InGaSeTe(1 0 0) slab (C2, #5), t_film = 4.2 Å | MACE-MPA-0 (machine-learned potential) | surface energy: 0.1 J/m2
BiSbSe2Te (C2/m), sheet, 1 layer | SevenNet-0+D3(BJ) (machine-learned potential) | enthalpy of formation: -0.2 eV atom⁻¹
GaBNSb(11-20) slab (R3m, #160), t_film = 5.2 Å | PBEsol | calculated energy band gap: 0.0 eV
ScCoTe (F-43m, #216) | RPBE | calculated energy band gap: 1.0 eV